DFT results

Calculations on AuSiP (R3m) (evaluated at temperature T = 600 K) with r2SCAN yield a median phonon MFP for thermal transport of 19 nm, a median phonon group velocity (heat-carrying modes) of 3.6 km s⁻¹ and a median lifetime of heat-carrying phonons of 5.8 ps.